Formula  Space group  Case  Theory  Remark  Result
Ba2 Fe1 Nb1 O6  P4/mmm, no. 123  neutral vacant Fe site, 40-site supercell  r²SCAN+rVV10  not the ground state  electronic density of states near the Fermi level (within about 0.4 eV) 0.062 states/eV per atom; spin polarization around the Fermi energy 90.59 %; total spin moment m$_{s}$ of the cell 12 μ_B; largest atomic spin magnetic moment 3.572 μ_B
Ba2 La1 O4 Ru1 S2  I4/mmm, no. 139  -  GGA-PBEsol  not the ground state  volume per atom 18.9 Å³ per atom
Al2 Sr1 Te4  Cccm, no. 66  Si at the Al position, 1 out of 8  PET-MAD-S 1.6+D3(BJ) (machine-learned potential)  -  substitution energy E$_{sub}$ 1.77 eV
Ge2 Pd7 Sc1  -  slab model of the (100) surface, thickness: approx. 8 Å, indexing: ordered cell, substitution: Pt for outermost Pd  HSE  -  theoretical energy gap 0.00 eV
Ir5 Sc4 Ti1  P4/mmm, no. 123  (101) surface, thickness t = 12.2 Å  HSE  -  electronic density of states near the Fermi level (within about 0.2 eV) 0.398 states/eV per atom
CePdGa6  P4/mmm  neutral Ce-on-Ga antisite (next to 5 Ga), 32-atom cell  r²SCAN  -  largest atomic spin magnetic moment 0.910 μ_B
Ag5 Ca1 La4  P4/mmm, no. 123  -  BEEF-vdW  -  electronic density of states near the Fermi level (within about 0.2 eV) 1.060 states/eV per atom
Cl1 O4 Sb3  P2/c, no. 13  neutral H in an interstitial position, 32-atom supercell, referenced to the pure elements  HSE  doubtful: it includes the strain energy of another functional's geometry  ΔE$_{f}$ 1.63 eV
Bi4 Rh1  P4/nbm, no. 125  (110) surface, thickness t = 13.3 Å  GGA-PBEsol  -  specific surface energy 0.61 J/m²
F6 Nb1 Zn1  P312, no. 149  (11-20) surface, thickness t = 12.5 Å  HSE  -  theoretical energy gap 0.00 eV
C2 N1 Zr6  P-31m, no. 162  Hf at the Zr position, 1 out of 18  r²SCAN  -  lattice constant c 5.376 Å; average bond length at the dopant site (3 nearest neighbors) 2.260 Å; volume change per atom -0.277 %
Al1 Au4  I4/m, no. 87  (100) surface, thickness t = 10.8 Å  SCAN+rVV10  -  electronic density of states near the Fermi level (within about 0.2 eV) 0.288 states/eV per atom
L10 VPt  -  (101) surface, thickness t = 19.8 Å  r²SCAN  -  theoretical energy gap 0.00 eV
Cs4 Ir1 O4  C2/m, no. 12  (010) surface, thickness t = 6.7 Å  GGA-PBEsol  -  largest atomic spin magnetic moment 1.085 μ_B
Ag2 Pd5  C2/c, no. 15  (001) surface, thickness t = 3.6 Å  PBEsol+DMFT  -  largest screened d-shell local moment in the paramagnetic phase 0.116 μ_B; maximum instantaneous local moment of a d shell 0.642 μ_B; quasiparticle mass enhancement 1/Z 1.223
Sn3 Sr1 Ti1  P6$_{3}$/mmc, no. 194  (11-20) surface, thickness t = 3.5 Å  r²SCAN+SOC  -  theoretical energy gap 0.00 eV
Au4 Pt4 Ti1  Cm, no. 8  -  SevenNet-0 (machine-learned potential)  -  bulk elastic modulus 184 GPa
As4 Bi1 La6 Sb1  C2, no. 5  -  PET-OMAD-S (machine-learned potential)  -  isotropic shear modulus μ (Hill approximation) 21.55 GPa; polycrystalline Young's modulus (Hill) 57.82 GPa; maximum phonon frequency at Γ (simulation cell) 156.9 1/cm; E$_{mix}$ (ref. La$_{6}$SbBi$_{5}$ and La$_{6}$SbAs$_{5}$, both C2/m) 8.386 meV per atom; Voigt-Reuss-Hill Poisson ratio ν$_{VRH}$ 0.342; aggregate compressional wave velocity V$_{P}$ 3.694 km s⁻¹
Sr2TaO4  I4/mmm  neutral Ta interstitial, 35-atom cell, from the pure elements  r²SCAN  doubtful: it includes the strain energy of another functional's geometry  ΔE$_{f}$ 6.80 eV
Ge1 Sb2 Te4  R3m, no. 160  Ru at the Sb position (site 2 of 2), 1 out of 8  CAM-B3LYP  doubtful  total spin moment m$_{s}$ of the cell 0.499 μ_B; largest atomic spin magnetic moment 0.099 μ_B
Ag4Al7  C2/m  (100) surface, 9.1 Å film  LDA  -  work function Φ 4.23 eV
In1 Sc1 Zn1  P6$_{3}$mc, no. 186  (11-20) surface, thickness t = 4.5 Å  HSE  doubtful: it includes the strain energy of another functional's geometry  specific surface energy 1.14 J/m²
Al2 N6 Sc3 Y1  Cm, no. 8  -  evGW0@r²SCAN  -  theoretical energy gap 1.53 eV
Br1 F1 O1 Sn2  Cmme, no. 67  (110) surface, thickness t = 5.1 Å  HISS  -  IP 6.06 eV